Calculated properties

[optB88-vdW//rev-vdW-DF2] surface reaction Si2H6* → SiH3SiH2* + H* over IrSi(011), Si-terminated, axes b < a < c, with a preadsorbed Si density of 7.6 per nm², 1.57 nm² cell (remark: not checked against measurements): ΔrE for separately adsorbed species = -1.03 eV
[GGA-PBEsol] otherwise H-terminated Si(110), band of the Si-H stretch of SiH bonded to Ge and two Si (one mode per cell) beside the reacting site before the step SiH4(g) → SiH3* + H* (at two bonded surface atoms (bare Ge and bare Ge)), 1.3 nm² cell (remark: not checked against measurements): infrared intensity per cell for polarization perpendicular to the surface = 8.6 km/mol
[LAK on r²SCAN geometries] non-crystalline In-Ga oxide of metal composition In:Ga = 1:5, O atom (bonded to 1 In and 2 Ga at 1.84 to 2.05 Å), defect-free, quenched sample 5 (remark: such values missed their lab check; a learned potential made the glass): NQCC C_Q for ¹⁷O = 5.03 MHz
[ωB97M-V//ωB97X-D3(BJ)] intermediate in the insertion reaction MoO2Br2 + SiHCl → MoO2(SiHBrCl)Br in the gas phase, singlet, with both the old and the new bonds (remark: not checked against measurements): ΔH_298 with respect to the isolated reactants = -142.8 kJ/mol